| formula | space group | case | functional | volume [Å^3/atom] |
|---|---|---|---|---|
| Ga4Al2P3As3 | Cm, #8 | +2% strain applied along the [010] axis | PET-OMat-S (machine-learned potential) | 22.5 |
| Ga5Al2SbAs6 | R3m, #160 | - | PBEsol | 23.6 |